First-principles data

As measured, SrLaGaO4 (tetragonal, I4/mmm) has an electronic permittivity of 4.54 (along a, infrared reflectance). When SrLaGaO4 (I4mm) is calculated with r2SCAN, the electronic part of the relative permittivity (εel) is 4.21, the lowest optical phonon frequency at Γ is 100 cm-1, the ω_max(Γ) with LO–TO splitting is 698 cm-1, the lowest IR-active phonon frequency is 100 cm-1 and the zero-frequency birefringence is 0.87.

When Li4Sr3Si2N6 (C2/m) is calculated with r2SCAN+rVV10, the formation energy per atom is -1.05 eV/atom.

We ran HSE06 on Rb4HgAs2 (R-3m) and found that its calculated VBM–CBM gap is 1.19 eV.

When BaMg2Sb2 (P-3m1) is calculated with r2SCAN+rVV10, the lattice contribution to the thermal conductivity along the least conducting axis at room temperature, calculated by solving the BTE with the r²SCAN functional is 7.01 W/m-K, the relative coherence contribution to the lattice thermal conductivity at room temperature (BTE, r2SCAN) is 1 %, the average relative linewidth ⟨Γ/ω⟩ at room temperature from the r2SCAN phonon Boltzmann equation is 0.8 %, the κL anisotropy (max/min) at room temperature from the r²SCAN phonon BTE is 1.10, the r2SCAN BTE mean free path Λ50 at 50% thermal conductivity accumulation at room temperature is 48.8 nm and the κL (avg., isotopically pure, 300 K, r2SCAN-BTE) is 7.61 W/m-K.

We ran PBE on half-Heusler TaIrGe and found that its formation energy per atom is -0.59 eV/atom.

We ran r2SCAN+rVV10 on KCaIBr2 (Cmcm) and found that its formation energy per atom is -2.05 eV/atom.

When LaNi2RuB2 (Cccm) is calculated with PBEsol, the phonon contribution to the resistivity at room temperature along the best-conducting axis is 22.57 micro-ohm cm, the maximum-to-minimum directional resistivity ratio is 1.38, the ρph(77 K) from Ziman's resistivity formula is 3.52 micro-ohm cm, the temperature coefficient of the phonon-limited resistivity at room temperature is 0.396 % per K, the τ_Drude(300 K) is 16.9 fs and the Drude plasma frequency ωp from PBEsol is 3.29 eV.

We ran PBEsol with the coupling to phonons on ThSb (Fm-3m) and found that its linear specific heat coefficient is 4.85 mJ/(mol K²).

We ran r2SCAN on MgNi3H (Pm-3m) and found that its net magnetic moment μ is 0.16 Bohr magnetons per atom.

When NaMgSb (F-43m) is calculated with DD-RSH-CAM with spin-orbit coupling, the calculated VBM–CBM gap is 1.84 eV.

We ran r2SCAN on Li6MgCl8 Suzuki phase and found that its formation energy per atom is -2.09 eV/atom.

We ran r2SCAN on LiScMo2O8 (P-3m1) and found that its mean atomic volume is 14.0 Å^3/atom.